DFT results

1. bare (100) face of TiN, full inhibitor layer of (dimethylamino)dimethyl(3,3,3-trifluoropropyl)silane (bound by SiMe2(C2H4CF3)(NMe2) → SiC7H15NF3* + ½ H2), 1.78 nm² surface unit cell, packing density 1.7 molecules/nm²: r²SCAN+rVV10 (remark: this method missed its lab check on layers' densities and losses; this layer may not form) mean reaction energy per molecule -1.11 eV
2. hydroxylated monoclinic HfO2(-111), with 2.3 terminal OH and 2.3 bridging OH per nm², HfCl4 adsorbed on a full inhibitor layer of (dimethylamino)trimethylsilane (bound by SiMe3(NMe2) + H* → SiC3H9* + C2H7N; 3.1 per nm²), 1.31 nm² cell, gas at 10 Pa: transition-state theory on rev-vdW-DF2//r²SCAN+rVV10 (remark: not checked against measurements; with estimated vibrations) log₁₀ of the equilibrium fractional surface coverage of the undissociated molecule at 250 °C, reactions excluded -10.7